Simulation summary

[PET-OMat-S+D3(BJ) (machine-learned potential)] cesium titanium fluoride (Cs₂TiF₆) (space group P-3m1), ε_biax = -1.5% in the (0001) plane: strain energy = 1.584 meV atom⁻¹, average in-plane stress (σxx + σyy)/2 (tensile > 0) = -0.904 GPa
[Tersoff (force field)] 51R-SiC (space group R3m), -1% biaxial strain in the (0001) plane: strain energy = 3.921 meV atom⁻¹, average in-plane stress (σxx + σyy)/2 (tensile > 0) = -6.348 GPa
[LDA] zinc blende BeSe, uniaxial strain ∥ [110]: +1%: strain energy = 0.659 meV atom⁻¹, uniaxial stress (tension positive) = 1.400 GPa
[LDA] indium niobium sulfide (InNbS₃), freestanding sheet, biaxial strain ε∥ = -0.75%: strain energy = 1.260 meV atom⁻¹, average in-plane stress (tensile positive) = -0.869 N/m
[PBEsol] strontium tin oxide (SrSnO₂) (space group P2₁/m), +0.75% [001]/[010] shear strain: strain energy = 0.118 meV atom⁻¹, τ_shear = 0.230 GPa, mh* (harmonic average over directions) = 2.952 m_e
[GFN1-xTB (tight binding)] HfTi5N6 (space group C2/m), -1.6% uniaxial strain along [100]: strain energy = 2.024 meV atom⁻¹, uniaxial stress (tension positive) = -4.825 GPa
[PET-OMat-S (machine-learned potential)] HfTaNb2N4 (space group Pmm2), -1.5% biaxial strain in the (001) plane: strain energy = 9.806 meV atom⁻¹, average in-plane stress (σxx + σyy)/2 (tensile > 0) = -9.606 GPa
[PBEsol] vanadium lead sulfide (VPbS₂) (space group P6₃/mmc), (11-20)-plane biaxial strain: -3%, cell clamped out of plane: strain energy = 26.20 meV atom⁻¹, average in-plane stress (σxx + σyy)/2 (tensile > 0) = -7.639 GPa